DFT results

Compound & Space group & System & Theory & Result & measured \\
\hline
orthorhombic PbCd$_{3}$S$_{4}$ & #38 & - & DFT-PBEsol & lattice constant a 4.171 Å; lattice constant b 8.793 Å; density 5.181 g/cm³; mean distance to the nearest neighbour 2.560 Å & - \\
PdPtCo2O4 & C2/m & +2% uniaxial strain along [001] & DFT-PBE & lattice constant a 11.99 Å; lattice constant b 2.842 Å; lattice constant c 5.044 Å; density 9.431 g/cm³; mean distance to the nearest neighbour 1.936 Å; shortest distance from Pt to its first shell of neighbours 2.002 Å & - \\
1T-HfSe$_{2}$ & - & under 2 GPa pressure & r2SCAN+D3(BJ) & lattice constant a 3.715 Å; lattice constant c 5.996 Å; density 7.795 g/cm³; mean distance to the nearest neighbour 2.653 Å; shortest distance from Se to its first shell of neighbours 2.653 Å; longest distance from Se to its first shell of neighbours 2.653 Å & HfSe2 (P-3m1) at ambient pressure: a = 3.75, c = 6.16 Å (X-ray diffraction), density = 7.46 g/cm³ \\
monoclinic NiPt$_{2}$RuGe$_{4}$ & #6 & uniaxial strain ∥ [010]: -1.5% & DFT-PBEsol & lattice constant a 5.539 Å; lattice constant b 3.523 Å; lattice constant c 6.191 Å; density 11.55 g/cm³; mean distance to the nearest neighbour 2.443 Å; shortest distance from Ru to its first shell of neighbours 2.475 Å & - \\